Compound  Space group  Case  Functional  Change in net spin moment caused by a single vacancy [Bohr magnetons]
Sr3Ga2V3O12  Ia-3d  neutral Ga vacancy  r2SCAN  -3
Cd2AlPaO6  No. 14  neutral O vacancy  r2SCAN  0.00
LaIn5(BO3)6  No. 147  neutral O vacancy  r2SCAN  0.00
Pt5Al3  Cmmm  neutral Pt vacancy  r2SCAN  0.00